| formula | space group | system | measured | theory | remark | calculated band gap [eV] |
|---|---|---|---|---|---|---|
| CdZnS₂ | P-4m2 | - | - | r²SCAN | - | 1.9 |
| CuAuI2 | Cccm | - | - | HSE06 | - | 2.3 |
| PdPtTe₃ | R-3m | - | - | vdW-DF-cx | - | 0.0 |
| BaSnS₂ | P2₁/c | - | band gap = 2.4 eV (monoclinic) | HSE06 | - | 2.3 |
| Li₂HfN₂ | P-3m1 | - | - | optB86b-vdW | - | 1.8 |
| NaIn(SeO₃)₂ | Pnma | - | - | HSE06 | - | 5.0 |
| Ag₂InRhF₈ | P2 | - | - | HSE06 | - | 3.4 |
| Ba₂Cu₂ZrS₅ | C2/m | - | - | HSE06 | - | 0.9 |
| TmOBr | P4/nmm | - | - | HSE06 | 4f levels left out | 5.5 |
| TlLuTe₂ | R-3m | - | - | HSE06 | - | 1.0 |
| LiYTl₂ | Fm-3m | - | - | r²SCAN | - | 0.0 |
| SbOCl | P2₁/m | - | - | HSE06+D3 | - | 3.1 |
| BaBe₂Cl₆ | P-1 | - | - | r2SCAN+rVV10 | - | 5.8 |
| Hg(IO3)2 | P21 | - | - | r²SCAN | - | 3.1 |
| BaSrSi₄ | I-4m2 | - | - | r²SCAN | - | 0.0 |
| LaMgPt | P-62m | - | - | r²SCAN | - | 0.0 |
| NbMnGe | P-62m | - | - | r²SCAN | - | 0.0 |
| InGaAl₂N₄ | Pm | - | - | HSE06 | - | 3.1 |
| Pr₂CoScO₆ | P2₁/c | - | - | HSE06 | 4f levels left out | 4.4 |
| KHCl₂ | Pnnm | - | - | DD-r2SCANH | - | 9.3 |
| SrCu2SnSe4 | Ama2 | - | - | r2SCAN+rVV10 | - | 0.7 |
| Na₆CdO₄ | P6₃mc | - | - | G0W0 with spin-orbit coupling | - | 3.5 |
| KNbO3 | R3 | - | - | DD-r2SCANH with spin-orbit coupling | - | 5.7 |
| AlTh2TaO8 | P2 | - | - | r²SCAN | - | 4.4 |
| Cs₂AgPdI₅ | P4/mmm | - | - | HSE06 | - | 0.6 |
| Ca₂PbBr₆ | P-31m | - | - | DD-r2SCANH with spin-orbit coupling | - | 4.7 |
| Sr₁₉V₁₂O₄₉ | P3 | nonmagnetic calculation | - | r²SCAN | - | 2.4 |
| wurtzstannite Cu₂ZnSnS₄ | - | - | - | HSE06 | - | 1.2 |
| HgCl₂ | Pnma | - | band gap = 4.4 eV | HSE06 | - | 4.1 |
| K₂ZnSiSe₄ | I-4 | - | - | HSE06 | - | 3.3 |
| ICl | P2₁/c | - | - | HSE06 | - | 2.7 |
| Mn₃SnTe₄ | R-3m | - | - | HSE06 | - | 0.5 |